HSE06 run on Mg5Zn (P4/mmm), (110) face, d_slab = 8.9 Å finished: theoretical Eg = 0.00 eV